HSE06 run on Mg3ZnO4 (space group No. 166) finished: theoretical smallest valence-to-conduction band gap at the same k-point = 5.178 eV
PBE run on R8 Ge (space group R-3), (11-20) surface, 7.5 Å film, hydrogen-capped finished: theoretical smallest valence-to-conduction band gap at the same k-point = 1.179 eV
PBE0@PBE run on PbSe (space group No. 63), freestanding sheet, number of layers: 4 finished: theoretical smallest valence-to-conduction band gap at the same k-point = 1.976 eV [experimental value: bulk PbSe (rocksalt, Fm-3m): smallest direct gap 0.29 eV (300 K)]
revTPSS run on tetragonal ZrO2(100) slab, thickness t = 7.2 Å finished: theoretical smallest valence-to-conduction band gap at the same k-point = 3.650 eV [experimental value: ZrO2 (tetragonal, P42/nmc): smallest direct gap 5.87 eV (film, nanostructure, 5 nm layers in Al2O3 nanolaminate, Al2O3 absorption subtracted, optical transmission and reflection)]
PBE0@PBE run on OsSnS (space group No. 31) finished: theoretical smallest valence-to-conduction band gap at the same k-point = 2.200 eV
HSE06 run on KNaH2(110) slab (space group No. 123), thickness t = 12.8 Å finished: theoretical smallest valence-to-conduction band gap at the same k-point = 3.937 eV
r²SCAN+rVV10 run on 1T-SnSe2 (space group No. 164) finished: theoretical smallest valence-to-conduction band gap at the same k-point = 1.110 eV [experimental value: smallest direct gap 1.62 eV (CdI2 type (C6), direct transition, optical absorption)]
HSE06@PBE run on ottemannite Sn2S3(010) slab, thickness t = 3.8 Å finished: theoretical smallest valence-to-conduction band gap at the same k-point = 3.098 eV
WC run on HfZrO4(100) slab (space group No. 4), thickness t = 5.1 Å finished: theoretical smallest valence-to-conduction band gap at the same k-point = 3.468 eV
HSE06 run on PbCdS2 (space group No. 31) finished: theoretical smallest valence-to-conduction band gap at the same k-point = 2.163 eV
HSE06 run on Al2CS(11-20) slab (space group No. 160), thickness t = 5.2 Å (remark: doubtful: the step to a band edge, which was taken from another method's bands, may not hold here) finished: theoretical smallest valence-to-conduction band gap at the same k-point = 0.725 eV
PBE0+D3(BJ) run on Y2ScInN4 (space group No. 119) finished: theoretical smallest valence-to-conduction band gap at the same k-point = 2.563 eV